We ran r2SCAN on Co₂HNaO₄ (No. 11) and found that its crystallographic density D$_{x}$ is 5.04 g/cm³, its formation energy with respect to competing phases is 0 meV per atom and its cohesive energy of the solid is 4.44 eV/atom. We ran r2SCAN on SrSnN$_{2}$ (#33) and found that its crystallographic density D$_{x}$ is 5.54 g/cm³, its formation energy with respect to competing phases is 6 meV per atom and its cohesive energy of the solid is 4.14 eV/atom. When ordered Cs$_{0.75}$Li$_{0.25}$Pb (#31) is calculated with r2SCAN, the crystallographic density D$_{x}$ is 5.16 g/cm³ and the cohesive energy of the solid is 2.18 eV/atom. We ran r²SCAN+rVV10 on PbHg$_{2}$I$_{6}$ (#12) and found that its crystallographic density D$_{x}$ is 6.39 g/cm³, its formation energy with respect to competing phases is 33 meV per atom and its cohesive energy of the solid is 1.91 eV/atom. We ran r2SCAN on Cs$_{2}$HgTe (#225) and found that its crystallographic density D$_{x}$ is 5.42 g/cm³, its formation energy with respect to competing phases is 5 meV per atom and its cohesive energy of the solid is 1.95 eV/atom. We ran PBE on Nb$_{2}$FeC (#194) and found that its crystallographic density D$_{x}$ is 7.75 g/cm³, its formation energy with respect to competing phases is 241 meV per atom, its cohesive energy of the solid is 6.87 eV/atom and its DOS at the Fermi level is 0.68 per eV per atom. We ran r²SCAN+rVV10 on Rb$_{2}$CdCl$_{4}$ (#139) and found that its crystallographic density D$_{x}$ is 3.28 g/cm³, its formation energy with respect to competing phases is 16 meV per atom and its cohesive energy of the solid is 3.13 eV/atom. When CsKPtP$_{2}$ (#51) is calculated with r2SCAN, the crystallographic density D$_{x}$ is 4.56 g/cm³, the formation energy with respect to competing phases is 50 meV per atom and the cohesive energy of the solid is 3.44 eV/atom. When NbOCl2 (P2/c) is calculated with r2SCAN, the crystallographic density D$_{x}$ is 3.49 g/cm³, the formation energy with respect to competing phases is -38 meV per atom and the cohesive energy of the solid is 5.04 eV/atom. When elpasolite Na$_{2}$LiAlH$_{6}$ is calculated with PBEsol, the crystallographic density D$_{x}$ is 1.48 g/cm³. When Na2LiAlH6 (Fm-3m) is measured, the density is 1.405 g/cm³. When K$_{2}$PdSe$_{2}$ (#71) is calculated with r2SCAN, the crystallographic density D$_{x}$ is 4.20 g/cm³, the formation energy with respect to competing phases is -54 meV per atom and the cohesive energy of the solid is 3.23 eV/atom. We ran r2SCAN on Pd$_{4}$Pt$_{3}$Cu$_{4}$ (#71) and found that its crystallographic density D$_{x}$ is 13.72 g/cm³, its formation energy with respect to competing phases is 39 meV per atom, its cohesive energy of the solid is 4.54 eV/atom and its DOS at the Fermi level is 0.86 per eV per atom. We ran r²SCAN+rVV10 on KCuS (#63) and found that its crystallographic density D$_{x}$ is 2.82 g/cm³, its formation energy with respect to competing phases is 12 meV per atom and its cohesive energy of the solid is 3.56 eV/atom. We ran r2SCAN on rock-salt NaCl (#225) and found that its crystallographic density D$_{x}$ is 2.20 g/cm³, its formation energy with respect to competing phases is -504 meV per atom and its cohesive energy of the solid is 3.28 eV/atom. When NaCl (Fm-3m) is measured, the density is 2.165 g/cm³ (rock salt) and the cohesive energy is 3.25 eV per atom (rock-salt). We ran r2SCAN on Lu3Co9In2 (Cmmm) and found that its crystallographic density D$_{x}$ is 9.73 g/cm³, its formation energy with respect to competing phases is 9 meV per atom, its cohesive energy of the solid is 4.51 eV/atom and its DOS at the Fermi level is 0.71 per eV per atom. We ran PBE on ScMn6Ge6 (P6/mmm) and found that its crystallographic density D$_{x}$ is 7.31 g/cm³, its cohesive energy of the solid is 4.14 eV/atom and its DOS at the Fermi level is 0.32 per eV per atom. We ran r²SCAN+D4 on Al$_{2}$ZrTe$_{6}$ (#6) and found that its crystallographic density D$_{x}$ is 4.90 g/cm³, its formation energy with respect to competing phases is 112 meV per atom and its DOS at the Fermi level is 0.26 per eV per atom. When CsMn2F6 (Pmmm) is calculated with r²SCAN+U, the crystallographic density D$_{x}$ is 4.20 g/cm³. When Rh$_{3}$H$_{8}$ (#65) is calculated with r2SCAN, the crystallographic density D$_{x}$ is 5.63 g/cm³, the formation energy with respect to competing phases is 214 meV per atom, the cohesive energy of the solid is 3.00 eV/atom and the DOS at the Fermi level is 0.25 per eV per atom. When rutile HfO$_{2}$ is calculated with r²SCAN+rVV10, the crystallographic density D$_{x}$ is 9.33 g/cm³ and the cohesive energy of the solid is 7.94 eV/atom. As measured, HfO2 (phase not stated) has a density of 10.108 g/cm³ (X-ray diffraction) and a cohesive energy of 7.815 eV per atom (heats of formation). When K2HgBr4 (Fd-3m) is calculated with r2SCAN, the crystallographic density D$_{x}$ is 3.78 g/cm³, the formation energy with respect to competing phases is 39 meV per atom and the cohesive energy of the solid is 2.41 eV/atom. When Cs$_{3}$PaS$_{4}$ (#62) is calculated with r²SCAN+rVV10, the crystallographic density D$_{x}$ is 4.07 g/cm³, the formation energy with respect to competing phases is 110 meV per atom and the cohesive energy of the solid is 4.25 eV/atom. We ran PBE on Tl2HfI6 (Fm-3m) and found that its crystallographic density D$_{x}$ is 5.78 g/cm³, its formation energy with respect to competing phases is 30 meV per atom and its cohesive energy of the solid is 2.81 eV/atom. We ran r²SCAN+rVV10 on Al$_{3}$O$_{4}$Cl (#148) and found that its crystallographic density D$_{x}$ is 2.20 g/cm³, its formation energy with respect to competing phases is 162 meV per atom and its cohesive energy of the solid is 5.95 eV/atom. We ran rev-vdW-DF2 on WOsSi (#216) and found that its crystallographic density D$_{x}$ is 13.34 g/cm³ and its formation energy with respect to competing phases is 144 meV per atom. We ran r2SCAN on Li$_{3}$Hf$_{3}$N$_{5}$ (#160) and found that its crystallographic density D$_{x}$ is 8.49 g/cm³, its formation energy with respect to competing phases is 71 meV per atom and its cohesive energy of the solid is 5.86 eV/atom. When KNiVSe$_{3}$ (#63) is calculated with r2SCAN, the crystallographic density D$_{x}$ is 4.79 g/cm³, the formation energy with respect to competing phases is 30 meV per atom, the cohesive energy of the solid is 3.86 eV/atom and the DOS at the Fermi level is 0.25 per eV per atom. We ran PBE on Dy$_{4}$Ir$_{7}$Sb$_{6}$ (#229) and found that its crystallographic density D$_{x}$ is 13.32 g/cm³, its formation energy with respect to competing phases is 51 meV per atom and its DOS at the Fermi level is 0.39 per eV per atom. We ran r2SCAN on NpCuPO (P4/nmm) and found that its crystallographic density D$_{x}$ is 9.73 g/cm³, its formation energy with respect to competing phases is -31 meV per atom, its cohesive energy of the solid is 5.52 eV/atom and its DOS at the Fermi level is 0.07 per eV per atom. We ran r2SCAN on LiScMgPt (#216) and found that its crystallographic density D$_{x}$ is 6.60 g/cm³, its formation energy with respect to competing phases is 0 meV per atom, its cohesive energy of the solid is 3.97 eV/atom and its DOS at the Fermi level is 0.95 per eV per atom. We ran PBE on Ho3NiPt2Ge3 (P-62m) and found that its crystallographic density D$_{x}$ is 11.35 g/cm³, its formation energy with respect to competing phases is 53 meV per atom and its DOS at the Fermi level is 0.34 per eV per atom. We ran HSE06 on rock-salt CdTe and found that its crystallographic density D$_{x}$ is 7.12 g/cm³ and its formation energy with respect to competing phases is 215 meV per atom. Experiment gives CdTe (F-43m) a density of 5.854 g/cm³ (given as specific gravity).